DFT results

At the r2SCAN level, a Ga atom (bonded to 4 O and 1 H; to 5 O without the defect; 1.82 Å from the defect) at an O vacancy holding two H (charge +2; as one H on metal and a hydroxyl; the missing O was bonded to 3 Ga; nearest metals Ga at 1.8 Å, Ga at 1.9 Å, Ga at 2.4 Å, Ga at 3.1 Å and Ga at 3.5 Å) in non-crystalline Ga₂O₃ (remark: such values missed their lab check; a learned potential made the glass) shows a NQCC C_Q for Ga-71 of 32.5 MHz and an asymmetry parameter of the nuclear quadrupole interaction of 0.86.

According to HSE06 on r²SCAN geometries, a Ga atom (bonded to 5 O; to 6 O without the defect; 3.05 Å from the defect) at interstitial H (charge -1; as a hydroxyl; nearest metals In at 2.6 Å, In at 2.7 Å, Ga at 2.9 Å, Ga at 3.0 Å and Ga at 3.2 Å) in amorphous In-Ga-O with In:Ga = 1:2 (remark: such values missed their lab check; a learned potential made the glass; metals trap two of the electrons, and in HSE06 such forms are almost never as stable as charge +1; includes a lasting rearrangement of the glass) has a NQCC C_Q for Ga-71 of 31.8 MHz.

According to r2SCAN, a Ga atom (with a share of the trapped electrons; neighbours O at 1.88, 1.89 and 1.92 Å; nearest metal In at 2.74 Å; 1.74 Å from the defect) at an O vacancy (charge 0; the missing O was bonded to 1 In, 1 Ga and 2 Zn; nearest metals In at 1.7 Å, Ga at 1.7 Å, Zn at 2.4 Å, Zn at 2.8 Å and In at 3.6 Å) in non-crystalline InGaZnO₄ (remark: such values missed their lab check; a learned potential made the glass) has a NQCC C_Q for Ga-71 of -20.2 MHz and an asymmetry parameter of the nuclear quadrupole interaction of 0.89.

According to LAK on r²SCAN geometries, a Ga atom (bonded to 4 O at 1.82 to 1.87 Å) in amorphous In-Ga-Zn oxide (In:Ga:Zn = 1:2:1) (defect-free, quenched sample 1) (remark: such values missed their lab check; a learned potential made the glass; the sign means little, as η is near 1) has a NQCC C_Q for Ga-71 of -13.4 MHz.